First-principles data

We ran r2SCAN+rVV10 on the (011) surface of RbAuUSe3 in Cmcm (ending in Au over Se) and found that its work function Φ is 4.65 eV.
We ran DFT (r2SCAN) on the (100) face of orthorhombic YbPdIn$_2$ in No. 63 (terminated by YbPdIn$_2$ over YbPdIn$_2$) and found that its vertical relaxation of surface ytterbium (negative towards the centre of the slab) is -0.15 angstrom, its vertical relaxation of surface palladium (negative towards the centre of the slab) is -0.13 angstrom and its vertical relaxation of surface indium (negative towards the centre of the slab) is 0.05 angstrom.
We ran DFT (r2SCAN) on the (110) surface of LaNb3O9 in C2/m (ending in 2 O (out of NbO2) over Nb (out of NbO2) and O, from the bulk band edges) and found that its conduction band minimum below the vacuum level is 6.13 eV.
We ran DFT (r2SCAN) on a neutral Ge vacancy in kesterite Ag2ZnGeS4 in I-4 (Ge-rich) and found that its formation energy is 4.03 eV.